DFT results

Calculations on glassy Si0.6B0.22Al0.18O1.8 with r²SCAN+rVV10 (remark: a learned potential made the glass; the cells have voids) yield an average Born dynamical charge of aluminum of 2.65 e, an average Born dynamical charge of boron of 2.17 e, an average Born dynamical charge of oxygen of -1.60 e and an average Born dynamical charge of silicon of 3.18 e.
With r²SCAN+rVV10, we obtain for amorphous Hf60Sc30Al10 oxynitride with 31% N (remark: a learned potential made the glass) an average Born dynamical charge of aluminum of 2.92 e, an average Born dynamical charge of hafnium of 4.76 e, an average Born dynamical charge of nitrogen of -3.10 e, an average Born dynamical charge of oxygen of -2.57 e and an average Born dynamical charge of scandium of 3.76 e.
With r²SCAN+rVV10, we obtain for glassy Si0.77La0.23Ox (remark: a learned potential made the glass) an average Born dynamical charge of lanthanum of 3.86 e, an average Born dynamical charge of oxygen of -1.80 e and an average Born dynamical charge of silicon of 3.26 e.
Calculations on glassy Se0.81As0.19 with r²SCAN+rVV10 (remark: a learned potential made the glass) yield an average Born dynamical charge of arsenic of 1.72 e and an average Born dynamical charge of selenium of -0.39 e.